Computed values

| Crystal | Symmetry | Case | Method | Result |
|---|---|---|---|---|
| chalcopyrite copper aluminum selenide | - | +1% [001] uniaxial strain | SevenNet-l3i5 (machine-learned potential) | energy difference ΔE with respect to the unstrained lattice 0.315 meV per atom; tension-positive uniaxial stress 0.458 GPa |
| orthorhombic Co3Pd4Ni | Pmm2 | - | PET-OMat-S (machine-learned potential) | frequency of the lowest Γ-point optical mode (negative values denote imaginary frequencies) 48.14 cm⁻¹ |
| 3R-AgScO2 | - | - | B3LYP | C33 328.1 GPa; C44 16.38 GPa; polycrystalline Poisson's ratio ν (Hill average) 0.344 |
| cubic ZrAu2Al | Fm-3m | - | EAM (force field) | average volume per atom 19 Å³ per atom |
| triclinic Mo2RuTe4 | P-1 | - | DFT-r2SCAN | heat of formation -0.4 eV per atom |
| triclinic BaAu2SiS3Se | P1 | P1 atomic arrangement with 40% mixed pairs | PET-OMat-S (machine-learned potential) | average volume per atom 26 Å³ per atom |
| trigonal Ti3W3Al2C4 | P3m1 | +1.6% [0001] uniaxial strain | DFT-r2SCAN | average volume per atom 12 Å³ per atom |
| monoclinic Mo4Se3Te5 | Cm | - | rev-vdW-DF2 | harmonic average of the effective mass of holes over crystal directions 1.815 mₑ |
| CrTi2NbN4 | R3m | - | DFT-PBEsol | average volume per atom 9 Å³ per atom |
| orthorhombic scandium sesquiselenide | Fddd | (001) plane strained biaxially by -1% | DFT-r2SCAN | average volume per atom 24 Å³ per atom |
| orthorhombic Mn3Co2Ni7 | Pmmm | pressure: 4 GPa | DFT-PBEsol | average volume per atom 10 Å³ per atom |
| tetragonal CdHgSeTe | P4/nmm | - | PET-MAD-S 1.6 (machine-learned potential) | G_Hill 22.99 GPa; isotropic Young's modulus in the Voigt–Reuss–Hill (VRH) scheme 59.93 GPa; C11 93.75 GPa; C12 45.92 GPa; C13 30.97 GPa; C33 65.79 GPa |